Simulation summary

According to binary-encounter-Bethe (BEB) theory on Hartree-Fock orbitals with an ωB97M-V threshold, gaseous TeH(SMe) (name: hydrido(methanethiolato)tellurium) (remark: this method missed its lab check) has a peak total electron-impact ionisation cross-section of 12.3 Å².
According to PBEsol on rescaled r2SCAN geometries, an unsupported Ø 1.26 nm nanowire with [111] axial orientation, made of titanium mononitride (space group Fm-3m) (Ti48N48 per period, 96 atoms in total) has a density of states at the Fermi level of 0.465 states/(eV atom).
According to LAK on r2SCAN geometries, an O atom (bonded to 3 Ga; 3.98 Å from the defect) at an O vacancy holding one H (charge +1; as H on metal; the missing O was bonded to 3 Ga; nearest metals Ga at 1.7 Å, Ga at 2.1 Å, Ga at 2.2 Å, Ga at 3.4 Å and Ga at 3.6 Å) in amorphous In-Ga oxide (In:Ga = 1:5) (remark: such values missed their lab check; a learned potential made the glass; the structure isn't a minimum in HSE06) has an oxygen-17 quadrupolar coupling C_Q of 5.87 MHz.
According to DD-RSH-CAM + a hydrogenic model with r2SCAN's band mass, a K interstitial (K_i) in ordered In0.75Al0.25As (space group P-43m) (ordered alloy) (remark: a lower state may be missing; spin-orbit coupling matters here, and is left out; this method missed its lab check) has an E(+/0) - E_VBM of 1.15 eV and an E_CBM - E(+/0) of 0.00 eV.
At the DFT (PBEsol) level, (Ca, Hf) co-doped layered hexagonal AlN with 16.7% Ca and 16.7% Hf on the cation sites, layers held flat (lattice-matched in plane to wurtzite (0001), biaxially strained by +2%, one SQS supercell (Al32Ca8Hf8N48)) (remark: not checked against measurements) shows an energy above the wurtzite film of 161.6 meV per formula unit.
According to optB88-vdW on rev-vdW-DF2 geometries, an ordered monolayer of the amine C10H6F17N (R-NH2 → RNH2*, R = 1H,1H,2H,2H-perfluorodecyl) on bare Ni(111) (remark: this kind of calculation missed its lab check) has a packing density with the lowest energy per molecule among 2.4, 2.75 and 3.21 of 2.40 molecules/nm².
At the level of a mean-field microkinetic model on rev-vdW-DF2 (worse than guessing on published processes), thermal ALD of Al3Sc on Al/Sc-terminated Al3Sc(111) from Sc(MeCp)3, then Al(C2H5)3 (doses: 10 Pa for 2 s then 100 Pa for 10 s, with 5 s purges) (remark: this model missed its lab check; growth from the precursor alone may be false; the precursor already loosens a ligand as it lands; the model has no sink for the precursor's carbon, so any that stays limits growth; the cycles deposit an excess of the co-reactant's metal, with solid C favoured; the co-reactant alone keeps depositing its own metal) shows a net Al atom uptake per ALD cycle at 400 °C of 10 atoms/nm².
According to LC-ωPBE-D3(BJ)/SMD//B3LYP-D4, the aqueous cleavage of the Si-Br bond of Si(SiH3)3-Br (a cluster model of silicon after a halogen's etch) by OH⁻ (2 further explicit waters, etchant at 1 mol/L, direct path with no adduct) (remark: this method missed its lab check; the change with temperature is unreliable; rough, as its top isn't a saddle) has a log₁₀(k_TST/s⁻¹) per bond (80 °C, [etchant] = 1 M) of 5.9.
According to r2SCAN ΔSCF on r2SCAN+rVV10 geometries, a surface O atom (bonded to 2 H and Zn; donating an H bond to O; 0.6 Å above the adsorbate-free surface's top heavy atom) beside intact adsorbed CO on hydroxylated wurtzite ZnO(0001) surface with 5.6 OH per nm² in bridge sites (surface coverage 0.92 nm⁻²) (remark: the slab has an unscreened polarization field; a bond of the surface opens) has a core-hole screening contribution to the O 1s BE shift relative to the substrate signal of 1.92 eV.
According to r2SCAN+rVV10, the band of the bend of IrH bonded to 9 Ir (2 modes per cell) at the reacting site after the step OH* → O* + H* (earlier: OH is adsorbed alone) on Ir(111) (clean) (cell covering 1.0 square nanometres) (remark: such values missed their lab check in r2SCAN+rVV10; the product may have lower forms) has an intensity-weighted centroid of the harmonic frequencies of 424 cm⁻¹ and a harmonic wavenumber after deuteration (H → D) of 301 cm⁻¹.
According to r2SCAN meta-GGA, an O atom (bonded to 2 In and 1 Ga; 2.82 Å from the defect) at an O vacancy holding one H (charge +1; as H on metal; the missing O was bonded to 4 In; nearest metals In at 2.0 Å, In at 2.2 Å, In at 2.4 Å, In at 2.6 Å and In at 3.3 Å) in amorphous ternary oxide containing indium and gallium in a mole ratio of 3 to 1 (remark: not checked against measurements; a learned potential made the glass; without the cell's charged background, about 0.2 eV higher per unit of positive charge; with the core hole its sign may differ) has an initial-state O 1s core-level binding energy shift relative to the O average in the defect-free film of 0.33 eV and an O 1s binding energy shift without final-state effects, relative to the same atom in the absence of the defect of 0.31 eV.
According to LAK on r2SCAN geometries, an O atom (bonded to 3 In; 3.93 Å from the defect) at interstitial H (charge -1; as H on metal; nearest metals Zn at 1.7 Å, In at 1.9 Å, In at 2.2 Å, In at 2.8 Å and In at 3.2 Å) in amorphous In-Ga-Zn oxide (In:Ga:Zn = 3:1:2) (remark: such values missed their lab check; a learned potential made the glass; usually not the lowest form at this charge) has an oxygen-17 quadrupolar coupling C_Q of 4.07 MHz.
At the HSE06 hybrid DFT level, P on Si's site next to P on Si's site in ZrSiO4 (space group I41/amd) (charge +1, spin 1/2, about Cs symmetry, nucleus: Zr with 8 O at 2.18 to 2.37 Å, with the most spin) (remark: hardly checked against measurements for such a metal; this charge is never the stable one; much of the isotropic part may be the PAW potential's error; the isotropic part is numerically unsure by about 3 MHz; the orbital term is left out, and may be large; the isotropic part lacks core polarization) shows an A(⁹¹Zr) principal value (smallest in magnitude) of 135 MHz, an intermediate-magnitude principal value of the ⁹¹Zr hyperfine tensor of 135 MHz and a ⁹¹Zr principal hyperfine coupling constant of largest magnitude of 218 MHz.
At the TASK on r2SCAN geometries level, BAs (F-43m) with a substitutional silicon concentration of 2.3×10²¹ cm⁻³ (6.25% of the arsenic sublattice) (neutral dopants in a periodic supercell, undoped r2SCAN lattice parameters, without SOC) (remark: not checked against measurements) shows a hole–dopant scattering potential (rms matrix element × cell volume) for states 0.93 Å⁻¹ apart and 0.52 eV from the band edge of 62 eV Å³.
At the RPA@PBEsol//r2SCAN+rVV10 level, the reaction O(surface) + 2 HF(g) → 2 F(surface) + H2O(g) on clean rutile SnO2(110) surface after O → 2 F exchange at 7.0 O sites per nm² (simulation cell with a 1.29 nm² cross-section parallel to the surface) (remark: not checked against measurements; a rebuilt layer, which a real surface needn't reach; sensitive to the slab's thickness) shows a mean reaction energy between zero coverage and this coverage of -1.04 eV.
According to HSE06 on r2SCAN geometries, an O atom (bonded to 1 In, 1 Ga and 2 Zn; 2.82 Å from the defect) (the higher in coupling of 2 such) at an O vacancy with one H 3.7 Å away (charge -1; as H on metal; the missing O was bonded to 1 In, 1 Ga and 2 Zn; the metals nearest to the vacant site are Ga at 1.2 Å, Ga at 1.7 Å, Ga at 2.8 Å, Zn at 3.0 Å and In at 3.3 Å) in amorphous InGaZnO4 (cooled at 3 K/ps) (remark: such values missed their lab check; a learned potential made the glass; it may ionize in a larger cell; metals trap two of the electrons, and in HSE06 such forms are almost never as stable as charge +1) has an oxygen-17 quadrupolar coupling C_Q of 3.69 MHz.